Simulation summary

| Compound | Space group | Case | measured | Theory | Remark | Surface formation energy [J/m2] |
|---|---|---|---|---|---|---|
| MnP-type NiSi | Pnma | (100) surface, 10.4 Å film | - | DFT-PBE | - | 2.08 |
| hexagonal HfZr(11-20) | No. 187 | film 6.3 angstroms in thickness | - | DFT-PBEsol | - | 1.95 |
| tetragonal MgMnN2(110) | No. 122 | film 8.0 angstroms in thickness | - | RPBE | doubtful: it includes the strain energy of another functional's geometry | 1.21 |
| WC-type vanadium nitride(11-20) | No. 187 | film 5.5 angstroms in thickness | - | PET-OMat-S (machine-learned potential) | - | 3.02 |
| tetragonal Al2CuTi(110) | No. 123 | film 4.0 angstroms in thickness | - | DFT-PBE | doubtful: it includes the strain energy of another functional's geometry | 1.39 |
| rutile-type silica(100) | - | film 6.4 angstroms in thickness | SiO2 (amorphous): mean surface energy 0.259 J/m² (296 K, surface in air, HF solution calorimetry) | DFT-PBEsol | doubtful: it includes the strain energy of another functional's geometry | 1.29 |
| orthorhombic C4Mg3Ru(100) | No. 71 | film 6.8 angstroms in thickness | - | PET-OMat-S (machine-learned potential) | - | 1.09 |
| monoclinic Ge2NiPt(010) | No. 11 | film 7.3 angstroms in thickness | - | DFT-PBE | - | 1.23 |
| vanadium dioxide(R) | - | (100) facet, film 4.6 angstroms in thickness | - | PET-OMat-S (machine-learned potential) | - | 1.00 |
| wurtzite aluminum phosphide(10-10) | - | film 13.4 angstroms in thickness | - | BLYP | doubtful: it includes the strain energy of another functional's geometry | 0.69 |
| VNiF | R3m | (11-20) surface, 3.9 Å film | - | DFT (LDA) | doubtful: it includes the strain energy of another functional's geometry | 1.70 |
| TiCoSi | Pnma | (001) surface, 13.8 Å film | - | DFT-r2SCAN | doubtful: it includes the strain energy of another functional's geometry | 2.91 |